Simulation summary

At the r2SCAN meta-GGA level, Dy₂Fe₁₂Al₅ [R3m, No. 160] shows a density ρ of 6.86 g/cc, a decomposition energy (negative if stable) of 62 meV atom⁻¹ and a density of states at the Fermi level of 0.64 per eV per atom.